{"formula": "CuAl2O4", "sg": "Fd-3m", "case": "(111) surface, ending in half a plane of Al over Cu", "xc": "r2SCAN meta-GGA", "site-projected magnetic moment of the outermost Cu atoms [Bohr magnetons]": 0.59}
{"formula": "PuCoAl", "sg": "No. 38", "case": "(011) surface plane, top layer Pu, then Co, Al and PuCoAl", "xc": "r2SCAN meta-GGA", "site-projected magnetic moment of the outermost Pu atoms [Bohr magnetons]": 4.85, "site-projected magnetic moment of the outermost Co atoms [Bohr magnetons]": 0.87}
{"formula": "InPS4", "sg": "No. 82", "case": "Zn_In defect, at the chemical potential limit most favorable to the defect", "xc": "r²SCAN with HSE06 band edges", "formation energy (charge +3, Fermi level at VBM) [eV]": 1.59, "formation energy (charge +2, Fermi level at VBM) [eV]": 0.98, "formation energy (charge +1, Fermi level at VBM) [eV]": 0.81, "formation energy (charge 0, Fermi level at VBM) [eV]": 1.09, "formation energy (charge -1, Fermi level at VBM) [eV]": 1.84}
{"formula": "ordered Mg0.5Zn0.5Se0.5S0.5", "sg": "No. 156", "case": "vanadium replacing Mg", "xc": "HSE06 hybrid DFT", "(+1/0) donor level above the valence band [eV]": 1.77, "(+1/0) donor level below the conduction band [eV]": 1.09}
{"formula": "monoclinic zirconia", "sg": "No. 14", "case": "nearest-neighbor La_Zr–C_O pair", "xc": "PBE0", "binding energy of the complex for C_O⁺¹ + La_Zr⁻¹ ⇌ (C_O-La_Zr)⁰ (energy released on pairing) [eV]": 0.89, "binding energy of the complex for C_O⁰ + La_Zr⁻¹ ⇌ (C_O-La_Zr)⁻¹ (energy released on pairing) [eV]": 0.65, "binding energy of the complex for C_O⁻² + La_Zr⁻¹ ⇌ (C_O-La_Zr)⁻³ (energy released on pairing) [eV]": -0.81}
{"formula": "C6H6CuN5", "sg": "No. 59", "case": "(010) surface plane, top layer 2 H (out of NH2), then C, H, C, N (out of NH2), CuC2N3, NH2, C, C, H, H, C, C and NH2, from the bulk band edges", "xc": "HSE06 hybrid DFT", "ionization potential (IP) [eV]": 4.2}
{"formula": "Aurivillius-phase Bi2W2O9", "sg": "No. 60", "case": "V_O defect, 8d (0.25, 0.01, 0.41), at the defect's most favourable chemical potentials", "xc": "r²SCAN with HSE06 band edges", "formation energy (charge +2, Fermi level at VBM) [eV]": -4.10}
{"formula": "Mg2CdSe3", "sg": "No. 9", "case": "Cd_Se defect, site at 0.37 0.09 0.12, multiplicity 4, Wyckoff letter a", "xc": "DD-RSH-CAM", "(+4/+3) transition level above the valence band [eV]": 0.47, "(+4/+3) transition level below the conduction band [eV]": 3.19, "(+3/+2) triple donor level above the valence band [eV]": 0.63, "(+3/+2) triple donor level below the conduction band [eV]": 3.04, "(+2/+1) double donor level above the valence band [eV]": 2.45, "(+2/+1) double donor level below the conduction band [eV]": 1.22}
{"formula": "KIn2TaCl8", "sg": "No. 2", "xc": "r²SCAN+rVV10", "monolayer electron affinity χ [eV]": 4.67, "geometric thickness of one layer (without vdW radii) [Å]": 3.09, "interlayer spacing in the crystal [Å]": 5.08, "closest interlayer contact distance [Å]": 3.36}
{"formula": "potassium strontium hexanitrocuprate(II)", "sg": "No. 69", "case": "(001) surface plane, top layer N, then 2 O and, on the other side, top layer 2 O, then SrCuN4O4", "xc": "r2SCAN meta-GGA", "mean surface energy γ [J m-2]": 0.25, "half the trace of the mean surface stress tensor (tensile positive) [N/m]": 0.4}
{"formula": "NaBS2O8", "sg": "No. 13", "case": "V_B defect", "xc": "r²SCAN with HSE06 band edges", "remark": "further charges may be stable", "ZPL of the conduction-band-to-defect transition (initial charge state -2) [eV]": 3.26, "relaxation energy for electron capture in charge state -2 [eV]": 1.51, "mean phonon energy of the q → q − 1 electron-capture transition with q = -2 [meV]": 98, "classical barrier for nonradiative electron capture in the -2 charge state [eV]": 0.51, "luminescence peak if a centre of charge -2 captures an electron radiatively [eV]": 1.75, "emission bandwidth at 300 K for electron capture by a center of charge -2 [eV]": 0.93}
{"formula": "KHTeOF4", "sg": "No. 4", "case": "(10-1) surface plane, top layer half a layer of F, then half a layer of F and Te, from the bulk band edges", "xc": "HSE06 hybrid DFT", "E_vac − E_CBM [eV]": 1.7}
{"formula": "silver orthoborate", "sg": "No. 167", "case": "V_O defect", "xc": "r²SCAN with HSE06 band edges", "remark": "further charges may be stable", "emission bandwidth at 300 K for electron capture by a center of charge +2 [eV]": 0.36}
{"formula": "orthorhombic germanium monosulfide", "sg": "No. 62", "case": "Ga_Ge defect", "xc": "HSE06 hybrid DFT", "(+1/0) donor level above the valence band [eV]": 0.45, "(+1/0) donor level below the conduction band [eV]": 1.24, "(0/-1) acceptor level above the valence band [eV]": 0.69, "(0/-1) acceptor level below the conduction band [eV]": 1.00}
{"formula": "wurtzite magnesium telluride", "case": "V_Mg⁰ defect, Mg-rich chemical potentials", "xc": "r²SCAN+rVV10", "E_form [eV]": 4.5}
{"formula": "ZnMo2O7", "sg": "No. 4", "case": "Co_Zn defect", "xc": "r²SCAN with HSE06 band edges", "(0/-1) acceptor level above the valence band [eV]": 4.17, "(0/-1) acceptor level below the conduction band [eV]": 0.69}